Simulation summary

At the DFT-HSE06 level, ordered Si0.5Ge0.5 (C2/m, #12) shows a calculated band gap of 1.07 eV. In experiments on Si0.5Ge0.5 (alloy, amorphous), the optical gap is 1.43 eV (film, hydrogenated a-Si,Ge:H, about 50 at.% Ge, magnetron sputtered, Tauc plot).
According to DFT-r2SCAN, Nb2MoO8 (P1, #1) has a volume of 14.1 Å³/atom.
According to DFT-PBEsol, Fr2HfF6 (P-3m1) has a calculated band gap of 6.86 eV.
At the HLE16 level, CsLiZnTe2 (I-4m2, #119) shows a mean electron effective mass of 0.32 m_e.